Simulation summary

| Crystal | Space group | Case | Theory | ΔEf [eV] |
|---|---|---|---|---|
| Pb3Pa2Se8 | C2/m | neutral Pa vacancy, Pa-rich | r²SCAN+rVV10 | 6.2 |
| AgZnAsS3 | Cc | neutral Zn vacancy, Zn-rich | r2SCAN | 3.5 |